DFT results

compound & symmetry & system & theory & remark & result \\
\hline
V3Mo2Ru & Cmmm & (010) surface, 6.4 Å film & HSE & doubtful: it includes the strain energy of another functional's geometry & surface energy 3.18 J/m² \\
Co$_2$NiAl$_5$ intermetallic & I4mm & (100) facet, 4.0 Å film & GGA-PBEsol & - & surface energy 1.67 J/m² \\
Ta3WSe8 & Cm & neutral Se vacancy (site 8 of 8), 36-atom cell & optB88-vdW & - & density of states within about 0.4 eV of the Fermi level 0.361 states/eV per atom \\
titanium copper sulfide TiCu$_3$S$_4$ & I$\bar{4}$2m & neutral vacancy on the S sublattice ($\mathrm{V_{S}}$), 32-atom cell & DFT-LDA & - & density of states within about 0.4 eV of the Fermi level 0.577 states/eV per atom \\